Computed values

Task: estimate the MS-B86bl result for the Sc₃Se₂S (001) surface in No. 71 (5.7 Å thick).
Answer: N(E) within ~0.2 eV of EF 0.483 states/eV per atom

Task: estimate the r2SCAN result for selenium (Se) in No. 221.
Answer: N(E) within ~0.2 eV of EF 0.478 states/eV per atom and average vF 16.35 10⁵ m/s

Task: estimate the mBEEF result for the MnCo₂ (010) surface in No. 63 (19.0 Å thick).
Answer: N(E) within ~0.2 eV of EF 1.060 states/eV per atom, spin polarization around the Fermi energy -41.44 % and largest atomic spin magnetic moment 3.284 Bohr magnetons

Q: What does r2SCAN-L give for LaNiCuSi₂ in No. 119?
A: The N(E) within ~0.2 eV of EF is 0.445 states/eV per atom.

Q: What does HSE06 give for the (100) surface of CaNiCN in P4/nmm (5.1 Å film) (remark: doubtful)?
A: The N(E) within ~0.2 eV of EF is 0.353 states/eV per atom.

Q: What does HSE12 give for the BaYPt₂ (110) surface in No. 123 (10.1 Å thick) (remark: doubtful)?
A: The N(E) within ~0.2 eV of EF is 0.384 states/eV per atom.

Q: What does MS-PBEl give for the Au₂Sb (11-20) surface in No. 194 (8.3 Å thick) (remark: doubtful)?
A: The N(E) within ~0.2 eV of EF is 0.488 states/eV per atom.

Task: estimate the LDA result for the Ti₂V₂CN₃ (11-20) surface in No. 166 (7.4 Å thick).
Answer: N(E) within ~0.2 eV of EF 0.588 states/eV per atom

Q: What does PBEsol give for the Mg₄PdAl (100) surface in No. 97 (6.7 Å thick) (remark: doubtful)?
A: The N(E) within ~0.2 eV of EF is 0.447 states/eV per atom.

Task: estimate the HSE06 result for the Au₂SnSb (11-20) surface in No. 160 (4.1 Å thick).
Answer: N(E) within ~0.2 eV of EF 0.344 states/eV per atom

Task: estimate the r2SCAN+rVV10 result for the Zr₈N₂O (010) surface in No. 12 (7.6 Å thick).
Answer: N(E) within ~0.2 eV of EF 0.713 states/eV per atom

Task: estimate the r2SCAN+SOC result for the (11-20) surface of YScAu2Ga2 in P-3m1 (8.8 Å film).
Answer: N(E) within ~0.2 eV of EF 0.513 states/eV per atom

Task: estimate the PBEsol result for the Co₃Al₄ (0001) surface in No. 166 (6.4 Å thick).
Answer: N(E) within ~0.2 eV of EF 0.660 states/eV per atom

Q: What does PBEsol give for the Nb₄W₃Mo₂ (10-10) surface in No. 164 (7.8 Å thick) (remark: doubtful)?
A: The N(E) within ~0.2 eV of EF is 0.914 states/eV per atom.

Task: estimate the HSEsol result for the Ti₄SiBi₂ (101) surface in No. 140 (11.1 Å thick).
Answer: N(E) within ~0.2 eV of EF 0.534 states/eV per atom

Q: What does PBEsol give for the (010) surface of barium monosilicide (BaSi) in No. 62 (6.1 Å thick)?
A: The N(E) within ~0.2 eV of EF is 1.026 states/eV per atom.

Task: estimate the TM result for a film, in (110) orientation, of TiNbO₄ (~7 Å thick ({100} of the parent tetragonal lattice), outermost O replaced by S).
Answer: N(E) within ~0.2 eV of EF 0.417 states/eV per atom

Task: estimate the r2SCAN result for the (101) surface of Ti4MoN4 in I4/m (10.7 Å film).
Answer: N(E) within ~0.2 eV of EF 0.526 states/eV per atom

Task: estimate the r2SCAN+rVV10 result for RuCu in No. 187.
Answer: N(E) within ~0.2 eV of EF 1.184 states/eV per atom and average vF 3.785 10⁵ m/s

Q: What does rMS-RPBEl give for the (11-20) surface of molybdenum monoarsenide (MoAs) in No. 187 (8.3 Å thick)?
A: The N(E) within ~0.2 eV of EF is 0.812 states/eV per atom.

Q: What does r2SCAN give for the ScPd₂Ga (10-10) surface in No. 194 (11.1 Å thick)?
A: The N(E) within ~0.2 eV of EF is 0.627 states/eV per atom.

Task: estimate the PBEsol result for the Fe₂Pd₈Au (110) surface in No. 12 (11.2 Å thick).
Answer: N(E) within ~0.2 eV of EF 0.812 states/eV per atom, spin polarization around the Fermi energy -48.25 % and largest atomic spin magnetic moment 3.338 Bohr magnetons

Task: estimate the r2SCAN result for a film, in (110) orientation, of Sr₂PdAg (≈13-Å-thick layer) (remark: doubtful).
Answer: N(E) within ~0.2 eV of EF 0.523 states/eV per atom

Q: What does SOGGA give for the BaIrAs₂ (001) surface in No. 63 (9.0 Å thick)?
A: The N(E) within ~0.2 eV of EF is 0.601 states/eV per atom.

Task: estimate the HSE06 result for Hf₂ZrCN₂ in No. 71.
Answer: N(E) within ~0.2 eV of EF 0.223 states/eV per atom

Task: estimate the HISS result for the Ru₂CoAl₃ (101) surface in No. 123 (13.9 Å thick) (remark: doubtful: the cells may be in different spin or electronic states, so their differences needn't come from the stated change).
Answer: N(E) within ~0.2 eV of EF 0.333 states/eV per atom

Task: estimate the r2SCAN+SOC result for the (001) surface of ZrTiSi in I4/mmm (22.0 Å film).
Answer: N(E) within ~0.2 eV of EF 1.005 states/eV per atom

Q: What does MGGAC give for the ScAuZnAl (110) surface in No. 216 (4.5 Å thick)?
A: The N(E) within ~0.2 eV of EF is 0.783 states/eV per atom.

Task: estimate the vdW-DF-C09 result for CaTl₃ in No. 221.
Answer: N(E) within ~0.2 eV of EF 0.570 states/eV per atom and average vF 8.753 10⁵ m/s

Task: estimate the r2SCAN result for the AuCu₃Sn₄ (10-10) surface in No. 164 (7.2 Å thick) (remark: doubtful).
Answer: N(E) within ~0.2 eV of EF 0.502 states/eV per atom

Q: What does vdW-DF2 give for the ScNiGa₂ (001) surface in No. 63 (9.6 Å thick)?
A: The N(E) within ~0.2 eV of EF is 0.643 states/eV per atom.

Task: estimate the PBEsol result for the Sr₂GeAsSb (010) surface in No. 2 (14.0 Å thick).
Answer: N(E) within ~0.2 eV of EF 0.144 states/eV per atom